DFT results

When an iron interstitial in cubic diamond (C) (net charge: +1, unpaired electrons: 1) is calculated with r2SCAN + T-matrix (remark: not checked against measurements; leaves out scattering by the defect's spin or reorientation), the lowest resonance frequency of phonon scattering from scattering phase shifts, sharp and broad resonances alike is 7.5 THz.
We ran r2SCAN + T-matrix on interstitial C in diamond-cubic Ge in Fd-3m (charge +1, 1 unpaired electron) (remark: not checked against measurements; leaves out scattering by the defect's spin or reorientation; rough, as its electronic state depends on the k-points) and found that its lowest resonance frequency of phonon scattering from scattering phase shifts, sharp and broad resonances alike is 1.7 THz.